Computed values

A Sb atom occupying a Hg lattice site in tetragonal mercury thiochromite (HgCr2S4) in I41/amd (1 out of 4) was studied in DFT-PBE, where its cell spin magnetic moment equals 23.26 μ_B and its largest single-site spin moment (m_max) equals 2.827 μ_B.

Within DFT-PBE, a neutral Si monovacancy (site 1 of 2) in monoclinic GeSi3O8 in C2 (24-atom simulation cell) is found to have a cell spin magnetic moment of 4 μ_B and a largest single-site spin moment (m_max) of 0.560 μ_B.

Within DFT-PBEsol, a neutral Mg vacancy in MgCdZnO3 in Cm (under +1% of biaxial strain in the (11-20) plane, 24-atom cell) is found to have a cell spin magnetic moment of 2.002 μ_B and a largest single-site spin moment (m_max) of 0.183 μ_B.

Within DFT-PBEsol, a C atom occupying a N lattice site (next to 3 Ge and 1 Si) in monoclinic SnGe4SiN8 in C2/m (6.25% C doping) (remark: doubtful) is found to have a cell spin magnetic moment of 0.374 μ_B and a largest single-site spin moment (m_max) of 0.112 μ_B.

A neutral Zr self-interstitial in hexagonal Zr2N2S in P63/mmc (40-atom simulation cell) was studied in DFT-PBEsol (remark: doubtful), where its cell spin magnetic moment equals 0.222 μ_B and its largest single-site spin moment (m_max) equals 0.038 μ_B.

Within DFT-PBEsol, a Si atom occupying a P lattice site (site 5 of 6) in trigonal In2GaP3 in P3m1 (16.7% Si doping) (remark: doubtful) is found to have a cell spin magnetic moment of 0.097 μ_B and a largest single-site spin moment (m_max) of 0.029 μ_B.

Li8BC7 in C2/m (far pair) was studied in DFT-PBEsol, where its cell spin magnetic moment equals 2 μ_B, its largest single-site spin moment (m_max) equals 0.135 μ_B and its pairwise interaction energy ΔE_int (positive = repulsive) equals -0.021 eV.

Within DFT-r2SCAN, a neutral As monovacancy in SC16 aluminium arsenide (32-atom simulation cell) (remark: doubtful) is found to have a cell spin magnetic moment of 1 μ_B.

An Al atom occupying a Pb lattice site (next to 4 Se and 2 Te) in cubic Pb4TeSe3 in Pm-3m (1 out of 16) was studied in DFT-HSE06 (remark: doubtful), where its cell spin magnetic moment equals 0.252 μ_B and its largest single-site spin moment (m_max) equals 0.086 μ_B.

Within AM05, a S atom occupying a P lattice site (site 1 of 3) in monoclinic Al2PAs in Pm (16.7% S doping) (remark: doubtful) is found to have a cell spin magnetic moment of 0.401 μ_B and a largest single-site spin moment (m_max) of 0.015 μ_B.

Within DFT-HSE06, Ga substituting for Sn in CuCrSnS4 in Imma (1 in 4) (remark: doubtful) is found to have a cell spin magnetic moment of 0.000 μ_B and a largest single-site spin moment (m_max) of 2.980 μ_B.

A neutral Cs monovacancy in vacancy-ordered double perovskite Cs2PdI6 (36-atom simulation cell) was studied in HSE03 (remark: doubtful), where its cell spin magnetic moment equals 1.092 μ_B.

Within revPBE, a Mn atom occupying a Fe lattice site in R-phase bismuth iron oxide (1 out of 6) is found to have a cell spin magnetic moment of 1 μ_B and a largest single-site spin moment (m_max) of 3.780 μ_B.

N substituting for C (site 2 of 3) in 6H-SiC in P63mc (4.17% N) was studied in DFT-HSE06 (remark: doubtful), where its cell spin magnetic moment equals 0.500 μ_B and its largest single-site spin moment (m_max) equals 0.008 μ_B.

Within DFT-PBE, a neutral Cd monovacancy (site 2 of 6) in trigonal Cd2SeTe in P3m1 (36-atom simulation cell) (remark: doubtful) is found to have a cell spin magnetic moment of 0.240 μ_B and a largest single-site spin moment (m_max) of 0.039 μ_B.

A neutral Zn monovacancy (site 2 of 4) in trigonal MgZn2O3 in P3m1 (36-atom simulation cell) was studied in revPBE (remark: doubtful: the moment doesn't fit the electron count, so bands are partly filled on this k-mesh), where its cell spin magnetic moment equals 1.75 μ_B and its largest single-site spin moment (m_max) equals 0.252 μ_B.

F substituting for O (site 1 of 2) in Mg2SiO4 in P-3m1 (1 in 24) was studied in DFT-PBE, where its cell spin magnetic moment equals 1 μ_B and its largest single-site spin moment (m_max) equals 1.018 μ_B.

Sb substituting for Te in Mo2S3Te in P3m1 (1 in 4) was studied in PBE0 (remark: doubtful), where its cell spin magnetic moment equals 0.499 μ_B and its largest single-site spin moment (m_max) equals 0.060 μ_B.

Within DFT-PBE, a neutral Mn-on-Ge antisite defect in rhombohedral manganese metagermanate (MnGeO3) in R3c (40-atom simulation cell) is found to have a cell spin magnetic moment of 3 μ_B and a largest single-site spin moment (m_max) of 3.936 μ_B.

Within r²SCAN+D4, Sb substituting for Mg (site 2 of 3) in Mg3Cd3SeTe5 in P3m1 (1 in 9) (remark: doubtful: the moment doesn't fit the electron count, so bands are partly filled on this k-mesh) is found to have a cell spin magnetic moment of 0.778 μ_B and a largest single-site spin moment (m_max) of 0.221 μ_B.

An As atom occupying a Ge lattice site in cubic Si7Ge in P-43m (1 out of 4) was studied in DFT-HSE06 (remark: doubtful), where its cell spin magnetic moment equals 0.248 μ_B and its largest single-site spin moment (m_max) equals 0.001 μ_B.

A Si atom occupying a N lattice site (site 3 of 8) in monoclinic Ga3V3N8 in Pm (1 out of 16) was studied in DFT (LDA), where its cell spin magnetic moment equals 3 μ_B and its largest single-site spin moment (m_max) equals 1.101 μ_B.

A neutral O monovacancy in cubic tungstia (32-atom simulation cell) was studied in revPBE (remark: doubtful: the moment doesn't fit the electron count, so bands are partly filled on this k-mesh), where its cell spin magnetic moment equals 0.667 μ_B and its largest single-site spin moment (m_max) equals 0.125 μ_B.

C substituting for N (site 1 of 2) in BN in P-6m2 (7.14% C) was studied in rev-vdW-DF2, where its cell spin magnetic moment equals 0.916 μ_B and its largest single-site spin moment (m_max) equals 0.251 μ_B.

A neutral Sc self-interstitial in orthorhombic SrSc2ZrO6 in Pmc21 (40-atom simulation cell) was studied in DFT-PBEsol, where its cell spin magnetic moment equals 1 μ_B and its largest single-site spin moment (m_max) equals 0.203 μ_B.

Within DFT-PBE, a Zn atom occupying a Co lattice site in orthorhombic cobalt ditelluride (1 out of 8) (remark: doubtful) is found to have a cell spin magnetic moment of 0.002 μ_B.

C substituting for N (site 4 of 4) in Ge3N4 in P31c (1 in 16) was studied in PBE+D3, where its cell spin magnetic moment equals 1 μ_B and its largest single-site spin moment (m_max) equals 0.394 μ_B.

A neutral Zn-on-Al antisite defect in rhombohedral Zn2GaAl3O8 in R-3m (28-atom simulation cell) was studied in revPBE+D3(BJ), where its cell spin magnetic moment equals 0.999 μ_B and its largest single-site spin moment (m_max) equals 0.137 μ_B.

Within PBE+D3(BJ), a Cu atom occupying a Zn lattice site in orthorhombic MgZnSiO4 in Imma (1 out of 4) is found to have a cell spin magnetic moment of 1 μ_B and a largest single-site spin moment (m_max) of 0.734 μ_B.

Within WC, a neutral H interstitial in alpha-cristobalite SiO2 in P41212 (24-atom cell) is found to have a cell spin magnetic moment of 1 μ_B and a largest single-site spin moment (m_max) of 0.892 μ_B.

Within DFT-r2SCAN, a N atom occupying an O lattice site in cubic Ba2ZrTiO6 in Fm-3m (1 out of 24) is found to have a cell spin magnetic moment of 1 μ_B and a largest single-site spin moment (m_max) of 0.582 μ_B.

A N atom occupying an O lattice site (site 2 of 3) in triclinic MnAlO3 in P-1 (1 out of 18) was studied in DFT-r2SCAN, where its cell spin magnetic moment equals 1 μ_B and its largest single-site spin moment (m_max) equals 3.222 μ_B.